Simulation summary

With transition-state theory with Eckart tunneling on PW6B95-D3(BJ)//ωB97X-D3(BJ), we obtain for the gas-phase oxidative addition Ru(dmbd)(CO)2 + H2 → RuH2(dmbd)(CO)2 (dmbd: 2,3-dimethylbutadiene) (remark: the same calculation in ωB97M-V missed its lab check on rates; in ωB97M-V at 300 °C it's limited by collisions, so only an upper bound; a lower saddle may exist; overstated, as the saddle lies below the reactants; may be far slower at low pressure) a log10 k at 100 °C (high-pressure limit, k in cm³ molecule⁻¹ s⁻¹) of -9.1, a log10 k at 200 °C (high-pressure limit, k in cm³ molecule⁻¹ s⁻¹) of -9.6, a log10 k at 300 °C (high-pressure limit, k in cm³ molecule⁻¹ s⁻¹) of -10.1 and a log10 k at 400 °C (high-pressure limit, k in cm³ molecule⁻¹ s⁻¹) of -10.4.
With transition-state theory with Eckart tunneling on PBE0-D3(BJ)//ωB97X-D3(BJ), we obtain for the gas-phase oxygen atom transfer reaction CrO2Cl2 + CO → CrOCl2 + CO2 (remark: the same calculation in ωB97M-V missed its lab check on rates; spin-contaminated; needs a change of spin, so may be far slower) a log10 of the high-pressure rate constant k_∞ (cm³ molecule⁻¹ s⁻¹) on the singlet potential energy surface at T = 100 °C of -21.7, a log10 of the high-pressure rate constant k_∞ (cm³ molecule⁻¹ s⁻¹) on the singlet potential energy surface at T = 200 °C of -19.7, a log10 of the high-pressure rate constant k_∞ (cm³ molecule⁻¹ s⁻¹) on the singlet potential energy surface at T = 300 °C of -18.4 and a log10 of the high-pressure rate constant k_∞ (cm³ molecule⁻¹ s⁻¹) on the singlet potential energy surface at T = 400 °C of -17.5.
With transition-state theory with Eckart tunneling on PW6B95-D3(BJ)//ωB97X-D3(BJ), we obtain for the gas-phase oxidative addition of H2 to PtCl2(CO)2 to form PtH2Cl2(CO)2 (remark: the same calculation in ωB97M-V missed its lab check on rates; may be far slower at low pressure) a log10 k at 100 °C (high-pressure limit, k in cm³ molecule⁻¹ s⁻¹) of -31.7, a log10 k at 200 °C (high-pressure limit, k in cm³ molecule⁻¹ s⁻¹) of -27.5, a log10 k at 300 °C (high-pressure limit, k in cm³ molecule⁻¹ s⁻¹) of -24.7 and a log10 k at 400 °C (high-pressure limit, k in cm³ molecule⁻¹ s⁻¹) of -22.7.
With transition-state theory with Eckart tunneling on PBE0-D3(BJ)//ωB97X-D3(BJ), we obtain for the gas-phase abstraction pathway from TiF4 + H to TiF3 + HF (remark: not checked against measurements) a log10 k at 100 °C (high-pressure limit, k in cm³ molecule⁻¹ s⁻¹) of -20.3, a log10 k at 200 °C (high-pressure limit, k in cm³ molecule⁻¹ s⁻¹) of -18.1, a log10 k at 300 °C (high-pressure limit, k in cm³ molecule⁻¹ s⁻¹) of -16.7 and a log10 k at 400 °C (high-pressure limit, k in cm³ molecule⁻¹ s⁻¹) of -15.7.